ordered Zr₀.₅Ti₀.₅Te₂ (P2/m), -3% uniaxial strain along [001] by optB88-vdW (remark: doubtful) -> electronic density of states near the Fermi level (within about 0.2 eV) 0.385 states/eV per atom
Zr₈In (I4/mmm), on the lattice of Ti8In by r2SCAN -> electronic density of states near the Fermi level (within about 0.2 eV) 0.769 states/eV per atom
Ti2InN (R3m) by HSE06 -> electronic density of states near the Fermi level (within about 0.2 eV) 0.414 states/eV per atom, average Fermi velocity 3.834 10⁵ m/s
LaZnAl (Imm2), -2% biaxial strain in the (001) plane by r2SCAN+SOC -> electronic density of states near the Fermi level (within about 0.2 eV) 0.506 states/eV per atom, strain energy Es 7.026 meV/atom, average in-plane normal stress (+ tensile, − compressive) -2.489 GPa
HfMoS₃Te (P3m1), at 2 GPa by mBEEF -> electronic density of states near the Fermi level (within about 0.2 eV) 0.598 states/eV per atom
GeSe2 (P63mc), -1.5% biaxial strain in the (0001) plane by rVV10 -> electronic density of states near the Fermi level (within about 0.2 eV) 0.393 states/eV per atom, strain energy Es 2.917 meV/atom, average in-plane normal stress (+ tensile, − compressive) -1.170 GPa
ordered Hf₀.₅Zr₀.₅Mn₂ (F-43m), +0.5% uniaxial strain along [110] by PBEsol -> electronic density of states near the Fermi level (within about 0.2 eV) 1.075 states/eV per atom, spin polarization ratio near the Fermi energy 37.02 %, largest atomic spin magnetic moment 0.824 μB, strain energy Es 0.160 meV/atom, tension-positive uniaxial stress 0.753 GPa
TaCu₂Al (P4/mmm), on the lattice of TaRh2Al by r2SCAN -> electronic density of states near the Fermi level (within about 0.2 eV) 0.467 states/eV per atom
SrLa₂Au (P4mm) by r2SCAN -> electronic density of states near the Fermi level (within about 0.2 eV) 1.190 states/eV per atom, direction-averaged Drude plasma frequency 2.969 eV, intraband plasma frequency ωp (E ∥ ab) 3.197 eV, free-carrier plasma energy in the c direction 2.451 eV, product of resistivity and electron mean free path, averaged over directions 18.71 10⁻¹⁶ Ω m², ab-plane ρ × λ 16.49 10⁻¹⁶ Ω m²
Ge₂In₂S₅ (P-3m1) by r2SCAN+rVV10 -> electronic density of states near the Fermi level (within about 0.2 eV) 0.176 states/eV per atom
WCrB₂ (Amm2) by r2SCAN -> electronic density of states near the Fermi level (within about 0.2 eV) 0.502 states/eV per atom, average Fermi velocity 4.576 10⁵ m/s
Ba2TiNbO6 (Fm-3m), at 6 GPa by HSE06 -> electronic density of states near the Fermi level (within about 0.2 eV) 0.181 states/eV per atom
TaZrTi2N4 (Pmm2) by PBEsol -> electronic density of states near the Fermi level (within about 0.2 eV) 0.422 states/eV per atom, Voigt–Reuss–Hill shear modulus 155.3 GPa, E_Hill 396.7 GPa, Poisson's ratio (Hill) 0.277, longitudinal sound speed in the polycrystalline material 7.652 km s⁻¹, isotropic aggregate VS 4.247 km s⁻¹
Ta₆PtAg (Pm-3) by r2SCAN (remark: doubtful: the average over energy may be far from the value at the Fermi level itself, and can even change the other way) -> electronic density of states near the Fermi level (within about 0.2 eV) 1.061 states/eV per atom
Y₂HfIn₂ (Immm) by HSEsol -> electronic density of states near the Fermi level (within about 0.2 eV) 0.896 states/eV per atom
In3Al2N4As (R3m) by r2SCAN (remark: doubtful) -> electronic density of states near the Fermi level (within about 0.2 eV) 0.054 states/eV per atom